At the r²SCAN+rVV10 level, HfO₂ in the tetragonal P42/nmc phase with 12.5% scandium and 6.25% molybdenum substitution on the cation sublattice (σ = 0, single SQS configuration, Hf₂₆Sc₄Mo₂O₆₄) (remark: the tetragonal cell is distorted, and is tetragonal only on average) shows a density of 9.497 g/cm³ and an effective polar phonon frequency of 249 cm-1. According to PBEsol, randomly placed Sb atoms on Al sites in NiAl [Pm-3m] (2.8 per 100 lattice sites, or 6% of the Al sites) has a density of 6.33 g/cm³ and a volume change from the perfect crystal with as many sites (uncertain by 0.5 points or more) of 2.3 %.